* ReZn in P$\bar{6}$m2: DFT-r2SCAN formation energy 0.01 eV/atom
* LiYPb in F$\bar{4}$3m: DFT-r2SCAN formation energy -0.47 eV/atom
* tetragonal Cs₂PtCl₄F in P4/mmm, #123: r2SCAN+rVV10 formation energy -1.74 eV/atom
* HfOsP in P$\bar{6}$2m: DFT-r2SCAN formation energy -0.95 eV/atom
* CuInGeO$_4$ in R3m: DFT-r2SCAN formation energy -1.27 eV/atom
* MoF$_3$ in R$\bar{3}$c: DFT-HSE06 formation energy -2.56 eV/atom
* Pb$_3$SnSe$_3$I$_2$ in P3m1: r2SCAN+rVV10 formation energy -0.62 eV/atom
* RbCd4As3 in R-3m: r2SCAN+rVV10 formation energy -0.33 eV/atom
* Sr$_3$Ti$_3$O$_6$(BO$_3$)$_2$ in P$\bar{6}$2m, no spin: DFT-r2SCAN formation energy -3.20 eV/atom
* CdI2-type SnSe$_2$: r2SCAN+rVV10 formation energy -0.44 eV/atom; vs expt.: formation enthalpy -124.7 kJ/mol, or -0.4308 eV/atom (298 K)
* LaCu2Si2 in I4/mmm: DFT-r2SCAN formation energy -0.45 eV/atom
* CaSnI4 in P21/m: r2SCAN+rVV10 formation energy -1.19 eV/atom
* Li$_2$Ag$_3$H in P$\bar{3}$m1: optB86b-vdW formation energy -0.19 eV/atom
* Sc$_2$SeSI$_2$ in Pmm2: vdW-DF-cx formation energy -1.61 eV/atom
* Pt$_7$Sn$_3$Se$_{12}$ in Pm: DFT-r2SCAN formation energy -0.48 eV/atom
* La$_3$Ga$_5$SiO$_{14}$ in P3: DFT-r2SCAN formation energy -2.81 eV/atom